First-principles data

[r2SCAN+U] FeP3O11 [C2/c]: maximum phonon frequency = 1355 cm-1, average phonon frequency = 524 cm-1, equivalent Debye temperature for the first phonon frequency moment = 1005 K, max. phononic bandgap width = 83 cm-1, energy of zero-point lattice vibrations = 97.4 meV/atom, constant-volume specific heat capacity at 298 K = 0.719 J/(g K)
[r2SCAN+rVV10] CuInSiSe4 [No. 82]: maximum phonon frequency = 439 cm-1, frequency of the uppermost LO branch as q → 0 = 432 cm-1, average phonon frequency = 173 cm-1, equivalent Debye temperature for the first phonon frequency moment = 332 K, max. phononic bandgap width = 132 cm-1, energy of zero-point lattice vibrations = 32.2 meV/atom
[r2SCAN+rVV10] TlHgCl3 [Pnma]: maximum phonon frequency = 285 cm-1, average phonon frequency = 107 cm-1, equivalent Debye temperature for the first phonon frequency moment = 205 K, max. phononic bandgap width = 45 cm-1, energy of zero-point lattice vibrations = 19.9 meV/atom, constant-volume specific heat capacity at 298 K = 0.236 J/(g K)
[r2SCAN+rVV10] BaIn2Te4 [No. 66]: maximum phonon frequency = 196 cm-1, average phonon frequency = 98 cm-1, equivalent Debye temperature for the first phonon frequency moment = 187 K, max. phononic bandgap width = 0 cm-1, energy of zero-point lattice vibrations = 18.2 meV/atom, constant-volume specific heat capacity at 298 K = 0.194 J/(g K)
[r²SCAN] Sr6CdZr(BO3)6 [No. 148]: maximum phonon frequency = 1373 cm-1, frequency of the uppermost LO branch as q → 0 = 1373 cm-1, average phonon frequency = 462 cm-1, equivalent Debye temperature for the first phonon frequency moment = 887 K, max. phononic bandgap width = 199 cm-1, energy of zero-point lattice vibrations = 86.0 meV/atom
[r²SCAN] melilite-type Ho2Be2SiO7: maximum phonon frequency = 1112 cm-1, frequency of the uppermost LO branch as q → 0 = 1108 cm-1, average phonon frequency = 483 cm-1, equivalent Debye temperature for the first phonon frequency moment = 926 K, max. phononic bandgap width = 56 cm-1, energy of zero-point lattice vibrations = 89.8 meV/atom
[r2SCAN+rVV10] CsNaS [No. 129]: maximum phonon frequency = 269 cm-1, frequency of the uppermost LO branch as q → 0 = 269 cm-1, average phonon frequency = 133 cm-1, equivalent Debye temperature for the first phonon frequency moment = 255 K, max. phononic bandgap width = 12 cm-1, energy of zero-point lattice vibrations = 24.7 meV/atom
[r2SCAN+rVV10] C16H20CaO12P2 [No. 2]: maximum phonon frequency = 3565 cm-1, frequency of the uppermost LO branch as q → 0 = 3559 cm-1, average phonon frequency = 1065 cm-1, equivalent Debye temperature for the first phonon frequency moment = 2042 K, max. phononic bandgap width = 1043 cm-1, energy of zero-point lattice vibrations = 198.0 meV/atom
[r2SCAN+rVV10] Mg2Al2Se3S2 [No. 164]: maximum phonon frequency = 578 cm-1, frequency of the uppermost LO branch as q → 0 = 578 cm-1, average phonon frequency = 223 cm-1, equivalent Debye temperature for the first phonon frequency moment = 428 K, max. phononic bandgap width = 126 cm-1, energy of zero-point lattice vibrations = 41.5 meV/atom
[r2SCAN+rVV10] Tl2GeSe3 [No. 2]: maximum phonon frequency = 313 cm-1, frequency of the uppermost LO branch as q → 0 = 313 cm-1, average phonon frequency = 107 cm-1, equivalent Debye temperature for the first phonon frequency moment = 205 K, max. phononic bandgap width = 50 cm-1, energy of zero-point lattice vibrations = 19.9 meV/atom
[r²SCAN] HoAsSe [No. 62] (remark: may be too low, without LO-TO splitting): maximum phonon frequency = 229 cm-1
[r2SCAN+rVV10] TlScSe2 [No. 166]: maximum phonon frequency = 296 cm-1, frequency of the uppermost LO branch as q → 0 = 296 cm-1, average phonon frequency = 125 cm-1, equivalent Debye temperature for the first phonon frequency moment = 239 K, max. phononic bandgap width = 0 cm-1, energy of zero-point lattice vibrations = 23.2 meV/atom